Calculated properties

Within DFT-PBE, Ga₂AlPAs₂ (space group P3m1, No. 156) (+0.5% biaxial strain in the (0001) plane) is found to have a strain energy of 0.553 meV atom⁻¹ and an average in-plane stress (tensile positive) of 0.774 GPa.

BaSrHf₂O₆ (space group P4/mmm, No. 123) (+1.6% biaxial strain in the (001) plane) was studied in DFT (r2SCAN), where its strain energy equals 8.192 meV atom⁻¹ and its average in-plane stress (tensile positive) equals 5.981 GPa.

Zn5S4Te (space group I-4m2) (+0.5% biaxial strain in the (001) plane) was studied in Stillinger-Weber (force field), where its strain energy equals 0.443 meV atom⁻¹ and its average in-plane stress (tensile positive) equals 0.654 GPa.

Within DFT (LDA), Pb₄SSeTe₂ (space group R3m, No. 160) (+1% biaxial strain in the (0001) plane) is found to have a strain energy of 1.267 meV atom⁻¹ and an average in-plane stress (tensile positive) of 0.720 GPa.

Within AM05, ordered Mg₀.₇₅Cd₀.₂₅O (space group Pm-3m, No. 221) (-0.5% biaxial strain in the (111) plane) is found to have a strain energy of 0.607 meV atom⁻¹ and an average in-plane stress (tensile positive) of -1.618 GPa.

Within PET-MAD-S 1.6+D3(BJ) (machine-learned potential), Al₅BN₆ (space group R3, No. 146) (-1.2% uniaxial strain along [0001]) is found to have a strain energy of 1.363 meV atom⁻¹ and a uniaxial stress (+ tensile, − compressive) of -3.773 GPa.

In₃PAs₂ (space group Pmm2, No. 25) (+1% biaxial strain in the (001) plane) was studied in DFT-PBEsol, where its strain energy equals 1.145 meV atom⁻¹ and its average in-plane stress (tensile positive) equals 0.681 GPa.

tetragonal lead titanate (-0.8% biaxial strain in the (110) plane) was studied in PET-MAD-S 1.6 (machine-learned potential), where its strain energy equals 0.954 meV atom⁻¹ and its average in-plane stress (tensile positive) equals -1.484 GPa.

Within PET-OMAD-S (machine-learned potential), ordered ZnS₀.₅Se₀.₅ (space group P3m1, No. 156) (+1% biaxial strain in the (0001) plane, other dimensions held) is found to have a strain energy of 2.108 meV atom⁻¹ and an average in-plane stress (tensile positive) of 1.576 GPa.

AuCuSn2 (space group Imm2) (-3% biaxial strain in the (100) plane) was studied in PET-MAD-S 1.6 (machine-learned potential), where its strain energy equals 15.30 meV atom⁻¹ and its average in-plane stress (tensile positive) equals -4.084 GPa.

Within DFT-PBE, InAlPAs (space group Pmm2, No. 25) (+3% biaxial strain in the (001) plane) is found to have a strain energy of 12.23 meV atom⁻¹ and an average in-plane stress (tensile positive) of 2.627 GPa.

Within WC, HgZnS2 (space group P63mc) (+1.6% uniaxial strain along [11-20]) is found to have a strain energy of 0.779 meV atom⁻¹ and a uniaxial stress (+ tensile, − compressive) of 0.691 GPa.

ordered In₀.₅Al₀.₅Bi (space group P-4m2, No. 115) (+0.8% biaxial strain in the (001) plane) was studied in DFT (LDA), where its strain energy equals 0.770 meV atom⁻¹ and its average in-plane stress (tensile positive) equals 0.445 GPa.

Within RPBE, ZrTiH4 (space group C2/m) (-3% biaxial strain in the (001) plane) (remark: doubtful: it includes the strain energy of another functional's geometry) is found to have a strain energy of 7.331 meV atom⁻¹.

demicheleite-(Cl) (bismuth sulfochloride) (space group Pnma, No. 62) (+1.5% biaxial strain in the (001) plane) was studied in PET-OMat-S+D3(BJ) (machine-learned potential), where its strain energy equals 1.165 meV atom⁻¹ and its average in-plane stress (tensile positive) equals 0.475 GPa.

Within DFT (r2SCAN), Au3Ag4In5 (space group Cm) (-0.75% biaxial strain in the (010) plane) (remark: doubtful) is found to have a strain energy of 0.929 meV atom⁻¹.

Within EAM (force field), TaWCo6 (space group P4/mmm) (-1.2% uniaxial strain along [110]) is found to have a strain energy of 0.605 meV atom⁻¹ and a uniaxial stress (+ tensile, − compressive) of -1.415 GPa.

ordered Ge₀.₆₂₅Si₀.₃₇₅ (space group R3m, No. 160) (+3% biaxial strain in the (0001) plane, other dimensions held) was studied in Tersoff (force field), where its strain energy equals 24.12 meV atom⁻¹ and its average in-plane stress (tensile positive) equals 5.584 GPa.

ordered In₀.₅Al₀.₅Sb (space group P3m1, No. 156) (+1% uniaxial strain along [11-20]) was studied in PET-OMAD-S (machine-learned potential), where its strain energy equals 0.535 meV atom⁻¹ and its uniaxial stress (+ tensile, − compressive) equals 0.570 GPa.

NbNi₃ (space group Pmmn, No. 59) (+1.5% biaxial strain in the (001) plane) was studied in PET-MAD-S 1.6 (machine-learned potential), where its strain energy equals 5.811 meV atom⁻¹ and its average in-plane stress (tensile positive) equals 5.148 GPa.

Within DFT-PBE, ordered AlAs₀.₇₅Sb₀.₂₅ (space group R3m, No. 160) (+1% biaxial strain in the (0001) plane) is found to have a strain energy of 2.043 meV atom⁻¹ and an average in-plane stress (tensile positive) of 1.315 GPa.

Mg₂TiSiO₆ (space group R3, No. 146) (-3.6% uniaxial strain along [0001]) was studied in MACE-MPA-0 (machine-learned potential), where its strain energy equals 10.64 meV atom⁻¹ and its uniaxial stress (+ tensile, − compressive) equals -9.669 GPa.

stannite-type copper zinc germanium selenide (+3% biaxial strain in the (001) plane) was studied in MACE-MPA-0 (machine-learned potential), where its strain energy equals 7.808 meV atom⁻¹ and its average in-plane stress (tensile positive) equals 1.783 GPa.

zinc-blende gallium antimonide (space group F-43m, No. 216) (+3% biaxial strain in the (001) plane) was studied in vdW-DF2, where its strain energy equals 9.186 meV atom⁻¹ and its average in-plane stress (tensile positive) equals 1.486 GPa.